Computed values

| formula | space group | case | functional | remark | result |
|---|---|---|---|---|---|
| β-Si3N4(0001) with 6.0 Si-H and 6.0 NH per nm² | - | etch step (*N)2(*NH)SiH + H2O(g) → (*N)2SiH(OH)···*NH2 (H2O adding across the Si-N back bond (to *NH)), 1.50 nm² cell | r²SCAN+rVV10 | charges from the smooth valence density | Bader charge on the reacting Si in the TS 3.02 e; Bader charge on the reacting N in the TS -1.85 e; Bader charge on the reacting O in the TS -1.40 e; Bader charge on the reacting H in the TS 0.58 e |
| In-Ga-Zn oxide (amorphous, 5:1:6 metal atomic ratio) | - | O atom (bonded to 2 In and 2 Zn; 2.77 Å from the defect) at interstitial H (charge +1; as a hydroxyl; nearest metals Ga at 2.6 Å, In at 2.7 Å, In at 2.8 Å, In at 2.9 Å and Zn at 3.3 Å) | r²SCAN | not checked against measurements; a learned potential made the glass; without the cell's charged background, about 0.2 eV higher per unit of positive charge; with the core hole its sign may differ | initial-state O 1s core-level binding energy shift relative to the O average in the defect-free film -0.26 eV; initial-state contribution to the O 1s binding energy shift, referenced to the same atom with no defect present 0.07 eV |
| second transition state in the aqueous cleavage of the Si-H bond of Si-H on the dimer of a nine-atom cage cut from Si(100) and capped with H (a cluster model of silicon) by F⁻ | - | 3 further explicit waters, etchant at 1 mol/L, associative path; at this point: Si-H breaks and H transfer | B3LYP-D4/C-PCM | - | d(Si–H) for the bond to the leaving group 2.099 Å; unsigned wavenumber of the imaginary mode 891 cm-1 |
| MgZnO2 | Pmc21 | La on Mg's site, an ordered alloy, with the pure elements as reservoirs | r²SCAN with HSE06 band edges | not converged with the cell's size; not checked against measurements | formation energy with the Fermi level at midgap -1.57 eV; most stable charge state with the Fermi level at midgap 1 e |
| amorphous In-Ga-Zn oxide (In:Ga:Zn = 2:3:1) | - | O atom (bonded to 1 In, 1 Ga and 1 Zn; 2.92 Å from the defect) at an O vacancy holding one H (charge -1; as H on metal; the missing O was bonded to 2 In, 1 Ga and 1 Zn; nearest metals In at 2.1 Å, Zn at 2.1 Å, Ga at 2.3 Å, In at 2.9 Å and Ga at 3.4 Å) | r²SCAN | such values missed their lab check; a learned potential made the glass; it may ionize in a larger cell; metals trap two of the electrons, and in HSE06 such forms are almost never as stable as charge +1 | NQCC C_Q for ¹⁷O 4.78 MHz; EFG tensor asymmetry 0.31 |
| RhSi | Pnma | I$_{\mathrm{i}}$ migration, at rest I takes a site of Si and pushes that atom out, at the highest saddle for diffusion within the (100) plane, I next to 4 Rh and 6 Si, host Si/Rh displaced off the lattice sites | r²SCAN | rough, from a coarse k-mesh | relaxation volume 34.7 Å^3 |
| NH$_2$-terminated α-cristobalite SiO$_2$(101) (4.9 NH$_2$/nm²) | - | band of the N-H stretch of weakly hydrogen-bonded NH2 bonded to Hf and Si (one mode per cell) at the reacting site after the step N-H* + HfCl4 → N-HfCl3* + HCl, computational cell 1.6 nm² in area | rev-vdW-DF2 | such values missed their lab check in r2SCAN+rVV10; one of several forms of this termination; the product may have lower forms | harmonic vibrational frequency 3267 cm-1 |
| silicon dangling bond with two Si neighbors and one O neighbor, near the interface between Si(001) and Al$_2$O$_3$ | - | 0.6 Å into the Si from interface 2, the lower (001) face of Si against Al2O3, total charge 0, reaction: Si-H + H′2 → Si-H′ + HH′ | r²SCAN | one path at one site in one model; only H's modes are counted; the same calculation in HSE06 missed its lab check | ZPE correction to E$_a$,fwd with ordinary hydrogen (protium) -0.052 eV; zero-point energy of the transition state minus that of the reactant state, with deuterium -0.037 eV; change in reverse barrier height due to zero-point energy, H case -0.070 eV; ΔZPE of the reverse barrier with deuterium -0.050 eV; zero-point energy contribution to ΔE of reaction, with hydrogen 0.018 eV; ZPE correction to the reaction energy (D) 0.013 eV |
| GaAlSb2 | P-4m2 | Li on Ga's site, an ordered alloy, with the pure elements as reservoirs | r²SCAN+rVV10 with HSE06 band edges | not checked against measurements | formation energy with the Fermi level at midgap 0.58 eV; most stable charge state with the Fermi level at midgap -2 e |
| loss of H from Rh(acac)(CO)$_2$* to give Rh(CH$_3$C(O)CHC(CH$_2$)O)(CO)$_2$* and H* on Rh(211) precovered by B at 11.2 per nm² | - | 1.78 nm² cell, acac: acetylacetonate | optB88-vdW//rev-vdW-DF2 | the same calculation in rev-vdW-DF2 missed its lab check on clean surfaces' barriers | TS energy vs. gas-phase reactant -2.71 eV |
| non-crystalline Ga-Zn oxide of metal composition Ga:Zn = 1:2 | - | Ga atom (bonded to 4 O; 3.66 Å from the defect) (the lower in shift of 2 such) at interstitial H (charge -1; as H on metal; nearest metals Ga at 1.6 Å, Ga at 2.4 Å, Zn at 3.0 Å, Zn at 3.2 Å and Zn at 3.3 Å) | r²SCAN | not checked against measurements; a learned potential made the glass; usually not the lowest form at this charge; includes a lasting rearrangement of the glass; without the cell's charged background, about 0.2 eV higher per unit of positive charge; with the core hole its sign may differ | initial-state Ga 1s core-level binding energy shift relative to the Ga average in the defect-free film 0.22 eV; initial-state contribution to the Ga 1s binding energy shift, referenced to the same atom with no defect present 0.05 eV |
| ZnSe | - | B atom occupying a Se lattice site (B$_{\mathrm{Se}}$), dopant-favourable growth limit, (Δμ_B, Δμ_Se) = (0, -1.7) eV with respect to the elements | r²SCAN with HSE06 band edges | not checked against measurements | formation energy at the VBM for charge state +3 2.29 eV; formation energy at the VBM for charge state +2 3.10 eV |